formula, case, method, remark, "C 1s core-level binding energy (CLBE, from the surface's pre-adsorption vacuum level, aligned to one measured peak) [eV]"
α-cristobalite SiO2(101) with 4.9 single silanols per nm², "C atom (bonded to 2 H, C and Ga; one of 3 alike) of intact adsorbed GaEt3, coverage 0.61 per nm²", r2SCAN ΔSCF on r2SCAN+rVV10 geometries, "its lab check passed, but had no case like this", 288.83